Calculated properties

| compound | space group | case | functional | result |
|---|---|---|---|---|
| SrMgPd₂Si₂ | P3̄m1, #164 | - | HSE06 | calculated band gap Eg 0.00 eV |
| Ti4ZrFe5 | P4/mmm | at 6 GPa | r2SCAN | calculated band gap Eg 0.00 eV |
| Hf₄ZrN₄ | I4/m, #87 | -1.5% isotropic strain within the (001) plane | PET-MAD-S 1.6 (machine-learned potential) | strain-induced change in total energy 9.610 meV/atom; mean biaxial stress (tension positive) -8.170 GPa |
| Sr₂CdZnO₂Se₂ | P3m1, #156 | - | PBEsol | CBM effective mass 0.18 m0 |